Calculated properties

Rb2MgSnTe4 (I-42m) was studied in HLE17, where its hole mass (harmonic mean over directions) equals 0.943 m_e.
Within AK13, Ru2SbAsS2 (P21) (remark: doubtful) is found to have a hole mass (harmonic mean over directions) of 1.066 m_e.
Within DFT-PBEsol, Sr2Ba3CdPb2Te8 (C2/m) (remark: doubtful) is found to have a hole mass (harmonic mean over directions) of 0.399 m_e.
Within DFT (LDA), tetragonal Al₂GaP₂Sb (I4̄m2, No. 119) is found to have a hole mass (harmonic mean over directions) of 0.213 m_e.
Hf2Ni2GaBi (I-42d) was studied in DFT-PBEsol, where its hole mass (harmonic mean over directions) equals 0.545 m_e, its shear modulus (Hill average) equals 76.23 GPa, its Young's modulus (Hill average) equals 192.2 GPa, its elastic constant C11 equals 242.7 GPa and its elastic constant C12 equals 81.63 GPa.
Within DFT (r2SCAN), monoclinic CdPb₅S₆ (C2/m, No. 12) is found to have a hole mass (harmonic mean over directions) of 0.486 m_e.
monoclinic Bi₄S₂SeTe₃ (Pm, No. 6) was studied in rev-vdW-DF2 (remark: doubtful: the gap is so narrow that the bands may be inverted), where its hole mass (harmonic mean over directions) equals 0.299 m_e.
tetragonal FrH₂Na (P4/nmm, No. 129) was studied in DFT (r2SCAN), where its hole mass (harmonic mean over directions) equals 1.503 m_e.